Calculated properties

BeCdGe2As4 (space group I-4) by r²SCAN with spin–orbit coupling (remark: The undoped crystal's own electrons and holes change the coefficient by 10 μV/K or more up to 10¹⁸ per cm³ at 600 K and up to 10¹⁹ at 900 K, and the second set's often at heavier doping and lower temperature too. Those values hang on the gap, and on giving electrons and holes the same relaxation time. r2SCAN usually makes a gap too narrow. HSE06 gives these bands a gap of 0.91 eV) -> undoped conductivity over relaxation time (300 K) 2.7e-05 ×10¹⁸ per Ω m s, undoped conductivity over relaxation time (600 K) 0.018 ×10¹⁸ per Ω m s, undoped conductivity over relaxation time (900 K) 0.22 ×10¹⁸ per Ω m s
AgInSiSe4 (space group I-4) by r²SCAN+rVV10 -> isochoric specific heat at 298 K 0.287 J/(g K)